DFT results

monoclinic Ba3CS in C2/m was studied in r2SCAN meta-GGA, where its cell volume per atom equals 40.6 A^3/atom.

perovskite MgGeO3 in Pnma was studied in r2SCAN meta-GGA, where its compression modulus equals 216 GPa. In experiments on MgGeO3 (Pnma), the bulk modulus is 229 GPa (perovskite).